First-principles data

crystal & space group & system & functional & remark & calculated E_g [eV] & experiment \\
\hline
orthorhombic Mg3ZnS2Te2 & No. 25 & - & HSE06 & - & 2.68 & - \\
Ca8N2P2TeSe & Amm2 & - & HSE06 & - & 1.62 & - \\
monoclinic Cu2CdSiSTe2Se & No. 8 & - & r2SCAN+SOC & - & 0.59 & - \\
Nb2SnSe6 & P-3m1 & - & HSE06+D3(BJ) & - & 0.00 & - \\
tetragonal CaCu2SiO4 & No. 121 & - & PBEsol+U+D4 & doubtful: it relaxed to a cell whose proportions differ from the given one's by over 8% & 1.40 & - \\
hexagonal boron nitride & - & +3% shear strain between [1-100] and [0001] & rev-vdW-DF2 & - & 4.20 & unstrained BN (hexagonal, P63/mmc): band gap = 6.4 eV (approximate) \\
tetragonal NbTiGe & No. 139 & on the lattice of HfTiGe & LDA & - & 0.00 & - \\
RbKZrF6 & P312 & - & HSE06 & - & 9.05 & - \\